First-principles data

YMn2Si (R3m); MACE-MPA-0 (machine-learned potential); G_VRH 58.13 GPa; polycrystalline Young's modulus (Hill) 146.9 GPa; elastic stiffness constant C11 209.2 GPa; elastic stiffness constant C12 85.10 GPa; elastic stiffness constant C13 53.09 GPa; elastic stiffness constant C33 152.6 GPa
CaMgLa4Se5S (Pm); PET-OMat-S (machine-learned potential); G_VRH 29.48 GPa; polycrystalline Young's modulus (Hill) 76.00 GPa; highest Γ-point phonon frequency of the simulation cell 224.8 cm^-1; mixing energy relative to CaMgLa4S6 and CaMgLa4Se6 in the P2/m structure 13.44 meV atom⁻¹; VRH Poisson's ratio 0.289; polycrystalline longitudinal elastic wave velocity v_l 4.263 km s⁻¹
manganese silicide (Mn8Si) (I4/mmm); SevenNet-l3i5 (machine-learned potential); G_VRH 70.35 GPa; polycrystalline Young's modulus (Hill) 189.2 GPa; elastic stiffness constant C11 344.5 GPa; elastic stiffness constant C12 82.87 GPa; elastic stiffness constant C13 185.9 GPa; elastic stiffness constant C33 230.8 GPa
HfTaNb2C4 (R3m); PET-MAD-S 1.6 (machine-learned potential); G_VRH 149.6 GPa; polycrystalline Young's modulus (Hill) 371.6 GPa; elastic stiffness constant C11 433.6 GPa; elastic stiffness constant C12 123.9 GPa; elastic stiffness constant C13 166.3 GPa; elastic stiffness constant C33 379.3 GPa